Simulation summary

Task: estimate the r2SCAN with HSE06 band edges result for the interface between IrOs and amorphous HfO2 (remark: a learned potential made the glass; doubtful).
Answer: p-type Schottky barrier 3.37 eV

Task: estimate the r2SCAN with HSE06 band edges result for the interface between Ba3Al and amorphous HfSiO4 (remark: a learned potential made the glass; doubtful).
Answer: p-type Schottky barrier 5.11 eV

Q: What does r2SCAN with hybrid band edges give for a film of amorphous Er0.6Sr0.4O1.3 on GaN (remark: a learned potential made the glass; 4f levels left out)?
A: The valence-edge offset (barrier for holes from GaN into Er0.6Sr0.4O1.3) is 0.662 eV.

Task: estimate the r2SCAN with HSE06 band edges result for the interface between AuPt and amorphous SiO2 (remark: a learned potential made the glass; doubtful).
Answer: p-type Schottky barrier 4.20 eV

Task: estimate the r2SCAN with HSE06 band edges result for the interface between AgHf and amorphous Al2O3 (remark: a learned potential made the glass; doubtful).
Answer: p-type Schottky barrier 4.55 eV

Task: estimate the r2SCAN+rVV10 with HSE06 band edges result for the NbN(100)/1L PbI2 junction (remark: the sheet didn't stay whole; this method failed a lab check: a barrier's change between two contacts, against spectra).
Answer: p-type Schottky barrier 2.38 eV

Q: What does r2SCAN with hybrid band edges give for a film of amorphous Ta0.9Zr0.1O2.45 on 4H-SiC (remark: a learned potential made the glass)?
A: The valence-edge offset (barrier for holes from 4H-SiC into Ta0.9Zr0.1O2.45) is 2.30 eV.

Q: What does r2SCAN with HSE06 band edges give for the interface between Rh3Al and amorphous HfO2 (remark: a learned potential made the glass; doubtful)?
A: The p-type Schottky barrier is 3.35 eV.